the aqueous equilibrium [Ba(H2O)9]²⁺ + C4H4O6²⁻ ⇌ [Ba(C4H4O6)(H2O)7] + 2 H2O, ligand, in any protonation state: L-tartrate; ωB97M-V/C-PCM//B3LYP-D4 with no outer waters (remark: the same calculation in ωB97M-V/SMD missed its lab check); log₁₀ K_bind (25 °C) 5.2
Ni(tmeda)Cl2 adsorbed on Al/Ni-terminated NiAl(110), tmeda: tetramethylethylenediamine; optB88-vdW//rev-vdW-DF2 (remark: the same calculation in rev-vdW-DF2 missed its lab check); adsorption energy E_ads (negative = bound) -1.77 eV; formation energy E_f with respect to solid nickel and gaseous CH4, NH3, HCl and H2 3.11 eV
a-In-Ga-O (cation ratio In:Ga = 2:1), O atom (bonded to 3 In and 1 Ga; 3.12 Å from the defect) at an O vacancy holding one H (charge +1; as H on metal; the missing O was bonded to 2 In and 1 Ga; nearest metals Ga at 1.9 Å, In at 2.0 Å, In at 2.1 Å, Ga at 3.4 Å and In at 3.6 Å); DFT (r2SCAN) (remark: not checked against measurements; a learned potential made the glass; without the cell's charged background, about 0.2 eV higher per unit of positive charge; with the core hole its sign may differ); initial-state chemical shift of the O 1s binding energy from its mean in the defect-free film 0.13 eV; initial-state O 1s core-level shift (CLS) from the same atom's binding energy in the pristine structure 0.03 eV
amorphous Si3N4 surface with 4.3 NH2 nm⁻² and 4.3 NH nm⁻², full inhibitor layer of trimethoxy(phenyl)silane (bound by SiPh(OMe)3 + H* → SiC8H11O2* + CH4O), 1.16 nm² supercell, coverage of 1.7 molecules/nm²; r2SCAN+rVV10 (remark: this method missed its lab check on layers' densities and losses; one patch of a glass that a learned potential made; the slab has a lower form; this layer may not form); average energy change of the reaction per molecule -0.39 eV; re-adsorption reaction energy of the least strongly bound molecule -0.34 eV